First-principles data

Q: What does r²SCAN + SOC give for low-temperature Ru2Ge3 (remark: The undoped crystal's own electrons and holes change the coefficient by 10 μV/K or more up to 10¹⁸ per cm³ at 600 K and up to 10¹⁹ at 900 K, and the second set's often at heavier doping and lower temperature too. Those values hang on the gap, and on giving electrons and holes the same relaxation time. In the DFT code and without spin-orbit coupling, HSE06 gives these bands a gap of 0.87 eV)?
A: The intrinsic S at 300 K is 671 uV/K, the intrinsic S at 600 K is 346 uV/K and the intrinsic S at 900 K is 228 uV/K.

Task: estimate the HSE06 + SOC result for CdIn4As4S (space group R3m).
Answer: intrinsic S at 300 K -450 uV/K, intrinsic S at 600 K -275 uV/K and intrinsic S at 900 K -205 uV/K